Simulation summary

Task: estimate the rev-vdW-DF2 result for Al(OMe)3 adsorbed on bare Cu(111) (adsorbed as the whole molecule, 1.14 per square nanometre).
Answer: shortest Al(adsorbate)-Cu(surface) bond length 2.48 Å

Task: estimate the rev-vdW-DF2 result for AlH3(N(CH3)3) adsorbed on Al-terminated θ-CuAl2(001) precovered with 21.9 Cu per nm² (1.46 nm² cell) (remark: the surface itself rearranges; the layer rearranges into a lower form than its reference; an adsorbed state may be short-lived; it may split as it lands; the layer has a lower arrangement that the search missed; the layer is metastable).
Answer: shortest adsorbate-to-substrate Al–Cu bond distance 2.46 Å, shortest adsorbate-to-substrate H–Cu bond distance 1.62 Å, r(Al–N) within the adsorbate 2.08 Å, r(C–N) within the adsorbate 1.49 Å and length of the longest Al-H bond within the adsorbed species 1.93 Å